Q: What does r²SCAN give for ZrVCo [Imma]?
A: The site-averaged Co spin moment ms in atom-centred spheres is 0.46 μ_B.